We ran DFT-r2SCAN on Ag₄Se₂F (Cmcm) and found that its PDOS(EF) of silver 4d orbitals per eV per atom of Ag is 0.11, its PDOS(EF) of selenium 4p orbitals per eV per atom of Se is 0.43 and its PDOS(EF) of fluorine 2p orbitals per eV per atom of F is 0.056. We ran DFT-r2SCAN on Sc₂CuZn (P4/mmm) and found that its real part of the dielectric constant at a wavelength of 633 nm is -0.20 and its imaginary dielectric function ε2(633 nm) is 11. We ran DFT-r2SCAN on Nd₃Pt₄ (R3̄) and found that its ⟨q_Bader⟩(Nd) is 1.64 e and its ⟨q_Bader⟩(Pt) is -1.23 e. When NaPO₃ (sodium metaphosphate) (P1̄) is calculated with DFT-r2SCAN, the conduction-band effective mass is 0.54 m0.